First-principles data

| formula | space group | system | method | remark | result |
|---|---|---|---|---|---|
| TiTa<sub>2</sub>ON<sub>4</sub> | No. 63 | (001) facet | r2SCAN | may be polar | γ<sub>surf</sub> 1.95 J m-2 |
| SrAu<sub>2</sub>SnS<sub>4</sub> | No. 20 | - | an optimally tuned hybrid (PBE-based, with a spin-orbit correction) | - | theoretical smallest vertical gap minus fundamental gap at the optimally tuned hybrid level 0.42 eV |
| Ba<sub>3</sub>PtO<sub>4</sub> | No. 139 | (001) facet | r2SCAN | - | E<sub>vac</sub> − E<sub>VBM</sub> 1.11 eV |
| Pt<sub>4</sub>Cu<sub>5</sub> | No. 139 | (301) facet, slab: large | r2SCAN | - | H adsorption energy (r2SCAN) -0.57 eV; S adsorption energy (r2SCAN) -1.56 eV; r2SCAN adsorption energy of H relative to that of S 0.98 eV |